First-principles data

## Ac4N2S3 (Pnnm, orthorhombic)
r2SCAN+rVV10 results
E_above_hull: 0.0 meV/atom
cohesive energy (E_coh): 5.94 eV atom⁻¹
mass per unit volume: 7.39 g/cm3
formation energy per atom including spin-orbit coupling: -2.141 eV atom⁻¹

## Ba3AlAs3 (Cmce, orthorhombic)
r2SCAN+rVV10 results
occupied As 4p band center relative to the valence band maximum: -1.38 eV

## Sc3CuZn2 (Cmmm, orthorhombic)
r²SCAN results
volume-normalized absorption cross section of a small nanosphere in water (400–700 nm): 19 μm²/μm³
volume-normalized absorption cross section of a small nanosphere in water (700–1350 nm): 9.7 μm²/μm³

## Rb2KAlP2 (Ibam)
r2SCAN+rVV10 results
energy offset between the first and second valence bands: 0.34 eV

## SrSc2Te4 (Pnma, orthorhombic)
r2SCAN+rVV10 results
a-axis hole effective mass: 0.22 mₑ
effective hole mass along the crystallographic c axis: 0.67 mₑ
effective mass of holes in the b direction: 1.5 mₑ

## Sr2Au (Pnnm, orthorhombic)
r²SCAN results
C44: 11.9 GPa
C55: 8.9 GPa
C66: 17.5 GPa

## Cs3K(SeO3)2 (P-3m1, trigonal)
r²SCAN results
m_e* in the ab plane: 2.8 mₑ
electron effective mass along the c axis: 2.3 mₑ

## Ag3TeS4 (I-42m, tetragonal)
r2SCAN+rVV10 results
mean Ag Bader volume: 21.9 Å³
mean Te Bader volume: 24.4 Å³
mean S Bader volume: 25.9 Å³